Simulation summary

Q: What does transition-state theory on r²SCAN+rVV10 give for the reaction N-H* + RuCp2 → N-Ru(C5H5)* + CpH (RuCp2 = bis(cyclopentadienyl)ruthenium) at a full inhibitor layer of acetylacetone (enol) (bound by Hacac + NH2* → C5H7O2* + NH3; 3.4 per nm²), less one molecule per cell, on amorphous Si3N4 surface with 4.3 NH2 nm⁻² and 4.3 NH nm⁻² (lateral cell area 1.16 nm², under 10 Pa of gas) (remark: not checked against measurements; its edge-sharing tetrahedra may be unusually reactive; one patch of a glass that a learned potential made; the slab has a lower form; with estimated vibrations)?
A: The Arrhenius activation energy Ea with the adsorbed state as initial state, T = 250 °C is 3.56 eV, the lg(A/s⁻¹) for the forward reaction of the adsorbed reactant, T = 250 °C is 11.8, the log10 of the surface reaction rate constant relative to the adsorbed state, k in s⁻¹, T = 250 °C is -22.5, the log10 of the reverse rate constant in s⁻¹ at 250 °C is 8.8 and the log10 of the reaction probability per impingement at T = 250 °C is -32.8.

Task: estimate the transition-state theory on rev-vdW-DF2//r²SCAN+rVV10 result for the reaction O-H* + HfCl4 → O-HfCl3* + HCl at a full inhibitor layer of bis(dimethylamino)dimethylsilane (bound by SiMe2(NMe2)2 + H* → SiC4H12N* + C2H7N; 2.1 per nm²) on amorphous SiO2 with 4.1 OH/nm² (lateral cell area 1.45 nm², under 10 Pa of gas) (remark: not checked against measurements; from a constrained structure, not a true saddle; one patch of a glass that a learned potential made; the slab has a lower form; the top may be a constrained point on the way into the layer; with estimated vibrations).
Answer: Arrhenius activation energy Ea with the adsorbed state as initial state, T = 250 °C 0.47 eV, log10 of the surface reaction rate constant relative to the adsorbed state, k in s⁻¹, T = 250 °C 8.6, log10 of the reverse rate constant in s⁻¹ at 250 °C 10.4 and log10 of the reaction probability per impingement at T = 250 °C -2.2

Q: What does transition-state theory on optB88-vdW//r²SCAN+rVV10 give for the reaction O-H* + APTES → O-Si(OEt)2(C3H8N)* + EtOH (APTES = (3-aminopropyl)triethoxysilane) on amorphous Al2O3 with 7.2 OH/nm² (lateral cell area 1.11 nm², under 10 Pa of gas) (remark: r2SCAN+rVV10 missed its lab check on sticking probabilities; crowded by its periodic images; one patch of a glass that a learned potential made; the slab has a lower form)?
A: The Arrhenius activation energy Ea with the adsorbed state as initial state, T = 250 °C is 1.19 eV, the log10 of the surface reaction rate constant relative to the adsorbed state, k in s⁻¹, T = 250 °C is 0.5, the log10 of the reverse rate constant in s⁻¹ at 250 °C is -3.7 and the log10 of the reaction probability per impingement at T = 250 °C is 0.0.

Task: estimate the transition-state theory on optB88-vdW//r²SCAN+rVV10 result for the reaction Si(nPr)Cl3 → SiC3H7* + Cl* + Cl* + Cl* (Si(nPr)Cl3 = trichloro(propyl)silane) on bare tungsten(110) (lateral cell area 1.13 nm², under 10 Pa of gas) (remark: r2SCAN+rVV10 missed its lab check on sticking probabilities; a higher saddle may lie on the way; an approximate top, which may be no true saddle; with estimated vibrations).
Answer: Arrhenius activation energy Ea with the adsorbed state as initial state, T = 250 °C 0.31 eV, log10 of the surface reaction rate constant relative to the adsorbed state, k in s⁻¹, T = 250 °C 9.2, log10 of the reverse rate constant in s⁻¹ at 250 °C -29.2 and log10 of the reaction probability per impingement at T = 250 °C -0.7

Q: What does transition-state theory on r²SCAN+rVV10 give for the reaction Hf(NMe2)4 → C8H23HfN4* + H* (by C-H scission; Hf(NMe2)4 = tetrakis(dimethylamido)hafnium) at a full inhibitor layer of trimethylamine (bound by NMe3 → C3H8N* + ½ H2; 3.2 per nm²) on bare ruthenium(0001) (lateral cell area 1.57 nm², under 10 Pa of gas) (remark: not checked against measurements; with estimated vibrations)?
A: The Arrhenius activation energy Ea with the adsorbed state as initial state, T = 250 °C is 1.09 eV, the lg(A/s⁻¹) for the forward reaction of the adsorbed reactant, T = 250 °C is 8.6, the log10 of the surface reaction rate constant relative to the adsorbed state, k in s⁻¹, T = 250 °C is -1.8, the log10 of the reverse rate constant in s⁻¹ at 250 °C is 6.7 and the log10 of the reaction probability per impingement at T = 250 °C is -14.1.

Task: estimate the transition-state theory on rev-vdW-DF2//r²SCAN+rVV10 result for the reaction O-H* + MoO2Cl2 → O-MoO2Cl* + HCl on amorphous HfO2 with 6.7 OH/nm² (lateral cell area 1.19 nm², under 10 Pa of gas) (remark: this method missed its lab check on sticking probabilities; a lower path may exist; one patch of a glass that a learned potential made; with estimated vibrations).
Answer: Arrhenius activation energy Ea with the adsorbed state as initial state, T = 250 °C 0.64 eV, log10 of the surface reaction rate constant relative to the adsorbed state, k in s⁻¹, T = 250 °C 7.3, log10 of the reverse rate constant in s⁻¹ at 250 °C 11.8 and log10 of the reaction probability per impingement at T = 250 °C 0.0

Q: What does transition-state theory on rev-vdW-DF2//r²SCAN+rVV10 give for the reaction MoO2Cl2 → MoO2Cl2* (between the inhibitors) at a full inhibitor layer of acetylacetone (enol) (bound by Hacac → C5H7O2* + ½ H2; 3.4 per nm²), less one molecule per cell, on bare TiN(100) surface (lateral cell area 1.78 nm², under 10 Pa of gas) (remark: not checked against measurements; from a constrained structure, not a true saddle; the adsorbed precursor is ionized, so this holds only at about one per cell; the top may be a constrained point on the way into the layer; with estimated vibrations)?
A: The Arrhenius activation energy Ea with the adsorbed state as initial state, T = 400 °C is 0.29 eV and the log10 of the surface reaction rate constant relative to the adsorbed state, k in s⁻¹, T = 400 °C is 10.0.